First-principles data

Crystal, Space group, Method, Remark, Result
ordered Ta₀.₆Nb₀.₄C, C2/m, PET-OMat-S (machine-learned potential), -, lowest ω_opt(Γ) (< 0 if imaginary) 101.4 1/cm
CdZnNCl, P3m1, PET-OMat-S+D3(BJ) (machine-learned potential), -, K_0 47 GPa
Ge₂CO₆, C2, HSE06@PBE, -, computed band gap E_g 5.70 eV
ZrCl₄, P2/c, LDA, doubtful, directional harmonic mean hole mass ⟨1/m_h*⟩⁻¹ 1.353 m_e